DFT results

Formula  Symmetry  Case  Functional  Remark  ²⁷Al Fermi contact coupling A_iso [MHz]  ²⁷Al dipolar hyperfine coupling b (A∥ = a_iso + 2b) [MHz]
wurtzite AlN  P63mc  Na on Al's site, charge +2, spin 1, about C3v symmetry, nucleus: Al with 4 N at 1.86 to 1.92 Å, 1.92 Å from the atom with the most spin, mean of 3 alike  r²SCAN on HSE06 geometries  the ground state is unsure; may be spin-contaminated; the isotropic part lacks core polarization  -13.1  0.39
corundum (alumina)  -  substitutional Si on the Al site neighboring substitutional Si on the Al site, charge -1, spin 1/2, about C3 symmetry, nucleus: Al with 6 O at 1.89 to 1.97 Å, 2.85 Å from the atom with the most spin  HSE06 hybrid DFT  this charge is never the stable one; the isotropic part lacks core polarization  -2.95  3.99